| Compound | Symmetry | Method | Result |
|---|---|---|---|
| HgZn2Se3 | Cc, monoclinic | Boltzmann equation in r2SCAN+rVV10 | share of the lattice thermal conductivity that is tunnelling between modes at 300 K by the Boltzmann equation in r2SCAN 9.76 %; ratio of the best direction's lattice thermal conductivity to the worst's at 300 K by the Boltzmann equation in r2SCAN 1.33; lattice thermal conductivity in its worst direction at 300 K by the Boltzmann equation in r2SCAN 1.23 W/(m K); mean width of the phonons, as a share of their frequency, at 300 K by the Boltzmann equation in r2SCAN 3.33 %; mean lattice thermal conductivity at 300 K by the Boltzmann equation in r2SCAN 1.45 W/(m K) |
| BaV4O9 | P2/c, monoclinic | r2SCAN+U, with HSE06's ε∞ | static dielectric constant 16.9 |